We ran GGA-PBEsol on the band of the bend of SiH bonded to three Si (24 modes per cell) on H-terminated Si(110) (one H per surface Si atom) (supercell cross-section 1.3 nm²) (remark: not checked against measurements) and found that its integrated IR absorption intensity per cell, polarised along the surface normal is 11 km/mol.
We ran rev-vdW-DF2 on the band of the rock of CH3 bonded to N (the 3rd highest in wavenumber of 4 such; one mode per cell) at the reacting site before the step O-H* + O-SiMe2(NMe2)* → (O)2SiMe2* + HNMe2 (earlier: SiMe2(NMe2)2 binds at O-H and loses NMe2 as HNMe2) on a-SiO2 with 4.1 surface OH sites per nm² (supercell cross-section 1.5 nm²) (remark: not checked against measurements; one small patch, and a learned potential made the glass) and found that its integrated IR absorption intensity per cell, polarised along the surface normal is 0.5 km/mol.
We ran GGA-PBEsol on the band of the rock of CH3 bonded to N (the 3rd highest in wavenumber of 4 such; 4 modes per cell) at the reacting site after the step N-H* + HfCp(NMe2)3 → N-Hf(C5H5)(NMe2)2* + HNMe2 on β-Si3N4(0001) with 6.0 NH2 and 6.0 NH per nm² (1.5 nm² cell) (remark: not checked against measurements; the product may have lower forms; rough, from few k-points) and found that its per-cell infrared absorption intensity summed over x and y in the surface plane is 7.4 km/mol.